DFT results

Formula	Symmetry	System	measured	Theory	Remark	E<sub>form</sub> [eV per atom]
Zn<sub>2</sub>C<sub>3</sub>	C2/m	-	-	vdW-DF2	doubtful: this method may have relaxed the cell to another structure than the given one	0.42
Hf<sub>2</sub>InC	R-3m	-	-	HSE06	-	-0.80
Nb<sub>2</sub>V<sub>2</sub>CrMoAl<sub>2</sub>	Pmn2<sub>1</sub>	m/n superlattice, m = 2, n = 2	-	SevenNet-0 (machine-learned potential)	-	-0.21
Ca2La2Zn2Al	R-3m	2 + 2 superlattice	-	r²SCAN+SOC	doubtful: it includes the strain energy of another functional's geometry	-0.17
Ti2TaNbBi2	P21/m	2 + 2 superlattice	-	SevenNet-0 (machine-learned potential)	-	0.04
BaLiAgGa	P2<sub>1</sub>/m	m/n superlattice, m = 2, n = 2	-	SevenNet-l3i5 (machine-learned potential)	-	-0.30
K<sub>2</sub>RuI<sub>6</sub>	Fm-3m	-	-	SevenNet-l3i5 (machine-learned potential)	-	-0.82
MgCdSc<sub>4</sub>O<sub>2</sub>	R-3m	m/n superlattice, m = 1, n = 1	-	HSE06	-	-1.56
TiW<sub>2</sub>Mn	P4/nmm	-	-	MACE-MPA-0 (machine-learned potential)	-	-0.12
Ti<sub>3</sub>GeN	Cmcm	-	-	r2SCAN	-	-1.27
CdHgSn<sub>2</sub>Se<sub>2</sub>	Pmma	m/n superlattice, m = 2, n = 2	-	SCAN	doubtful: it includes the strain energy of another functional's geometry	-0.21
Sc<sub>2</sub>CoNiZn<sub>2</sub>	Pmma	m/n superlattice, m = 2, n = 2	-	WC	doubtful: it includes the strain energy of another functional's geometry	-0.42
AlGaSe<sub>2</sub>Te	R3m	-	-	PET-OMAD-S+D3(BJ) (machine-learned potential)	-	-0.50
BiSeCl	P6<sub>3</sub>mc	-	-	optPBE-vdW	-	-0.77
LaAuO<sub>3</sub>	Ama2	-	-	PBEsol	-	-2.00
NbTaAl	P6<sub>3</sub>/mmc	-	-	HSE06	doubtful: it includes the strain energy of another functional's geometry	-0.26
MgZnPN<sub>3</sub>	Cm	m/n superlattice, m = 2, n = 2	-	PET-OMat-S (machine-learned potential)	-	-0.71
Sr<sub>2</sub>Ag<sub>2</sub>Bi<sub>2</sub>Se<sub>3</sub>S<sub>3</sub>	P-1	m/n superlattice, m = 2, n = 2	-	PBEsol	-	-0.87
LaNi	P6<sub>3</sub>/mmc	-	LaNi (Cmcm): formation enthalpy -49.6 kJ/mol (298 K, high temperature calorimetry)	AM05	doubtful: it includes the strain energy of another functional's geometry	-0.21
Ru2BC	P-6m2	1 + 1 superlattice	-	AM05	-	0.03
ZrSeTe	P-3m1	-	-	rev-vdW-DF2	-	-1.13
NaCl-type GaTe	-	-	GaTe (C2/m): formation enthalpy -78 kJ/mol (298 K, calorimetry)	LDA	doubtful: it includes the strain energy of another functional's geometry	-0.23
Mg<sub>2</sub>CrMoN<sub>4</sub>	P-6m2	m/n superlattice, m = 1, n = 1	-	LDA	doubtful: it includes the strain energy of another functional's geometry	-1.18
VPd<sub>2</sub>Pt<sub>2</sub>	P4/n	m/n superlattice, m = 2, n = 2	-	MS-B86bl	doubtful: it includes the strain energy of another functional's geometry	-0.35
Sc<sub>4</sub>Mn<sub>4</sub>Si<sub>3</sub>Ge	Pm	-	-	r²SCAN+rVV10	doubtful: it includes the strain energy of another functional's geometry	-0.69
TiNb<sub>2</sub>	Cmcm	-	-	BLYP	doubtful: it includes the strain energy of another functional's geometry	0.04
TaPt<sub>2</sub>Ni	I4/mmm	-	-	SevenNet-0 (machine-learned potential)	-	-0.64
AlB2-type LuB<sub>2</sub>	-	-	-	PBEsol	-	-0.75
ε-Fe<sub>3</sub>N	-	-	-	mBEEF	doubtful: it includes the strain energy of another functional's geometry	0.02
LaYAu<sub>2</sub>O<sub>4</sub>	P-3m1	m/n superlattice, m = 1, n = 1	-	PBEsol	-	-2.24
Nb<sub>5</sub>RuSiGe	Pmm2	m/n superlattice, m = 1, n = 1	-	rev-vdW-DF2	doubtful: it includes the strain energy of another functional's geometry	-0.37
CuRuAl<sub>2</sub>	P4/mmm	m/n superlattice, m = 2, n = 2	-	HSE06	doubtful: it includes the strain energy of another functional's geometry	-0.62